| Compound | System | Functional | Remark | Nearest-neighbor distance of Mn [Å] |
|---|---|---|---|---|
| added Mn atom in a-InGaZnO4 | for q = +4, averaged over cells with only the lowest-energy site of each counted | DFT (r2SCAN) | this method missed its lab check; a learned potential made the glass | 1.80 |